Calculated properties

Within r²SCAN ΔSCF on r²SCAN+rVV10 geometries, a surface Zn atom (bonded to 2 O and F, and to I of the adsorbate; 1.1 Å below the adsorbate-free surface's top heavy atom) beside reacted SiH2I2 (split into FH2ISi (with F from the slab, with no bond to the surface) and I (on Zn)) on fluorinated wurtzite ZnO(10-10), with 11.9 F per nm² (coverage 0.75 per nm²) (remark: its lab check passed, but had no case like this; the surface is metastable, as it has a lower form; other products may be lower) is found to have a Zn 2p3/2 binding energy shift relative to the substrate peak of 0.25 eV, a Zn 2p3/2 CLS in the initial-state approximation, relative to the substrate peak of 0.05 eV and a final-state term of ΔE_B(Zn 2p3/2) relative to the substrate peak of 0.20 eV.